Computed values

orthorhombic AuY2 [Pnma, No. 62], (0 1 0) face, slab thickness = 14.7 Å by PBEsol → average DOS within approximately ±0.2 eV of the Fermi level 1.055 states/eV per atom
orthorhombic Ni3CoSi4 [Pmc21, No. 26], (0 1 0) face, slab thickness = 11.3 Å by r2SCAN → average DOS within approximately ±0.2 eV of the Fermi level 0.351 states/eV per atom
Ag3SeF2 [Immm], (010) surface, 10.3 Å film by HSE06 → average DOS within approximately ±0.2 eV of the Fermi level 0.191 states/eV per atom
monoclinic MnCr5 [C2/m, No. 12], (1 0 0) face, slab thickness = 12.6 Å by PBEsol (remark: doubtful) → average DOS within approximately ±0.2 eV of the Fermi level 0.945 states/eV per atom, spin polarization P close to the Fermi level 13.36 %, highest spin moment of any atom 2.294 μB
monoclinic MoSnSe4 [Cm, No. 8], 2D slab, 1-layer slab by mBEEF → average DOS within approximately ±0.2 eV of the Fermi level 0.334 states/eV per atom
RhTeS2 [R-3m], (11-20) surface, 3.5 Å film by GAM (remark: doubtful) → average DOS within approximately ±0.2 eV of the Fermi level 0.601 states/eV per atom
tetragonal Al2Au2Sr [I4/mmm, No. 139], (1 0 0) face, slab thickness = 8.6 Å by r2SCAN+SOC → average DOS within approximately ±0.2 eV of the Fermi level 0.552 states/eV per atom
trigonal AlCuW [P3112, No. 151], (0001) face, slab thickness = 8.5 Å by PBEsol → average DOS within approximately ±0.2 eV of the Fermi level 0.707 states/eV per atom
Hf6ZnSn2 [P-62m], (10-10) surface, 13.2 Å film by r2SCAN+SOC → average DOS within approximately ±0.2 eV of the Fermi level 0.932 states/eV per atom
orthorhombic Zn4La [Cmcm, No. 63], (1 0 0) face, slab thickness = 9.4 Å by r2SCAN+SOC → average DOS within approximately ±0.2 eV of the Fermi level 0.628 states/eV per atom
orthorhombic MoTa3Si2 [Fmm2, No. 42], (1 1 0) face, slab thickness = 8.7 Å by HSE06 → average DOS within approximately ±0.2 eV of the Fermi level 0.395 states/eV per atom
hexagonal Cr6YGe6 [P6/mmm, No. 191], (10-11) face, slab thickness = 3.9 Å by PBEsol → average DOS within approximately ±0.2 eV of the Fermi level 0.564 states/eV per atom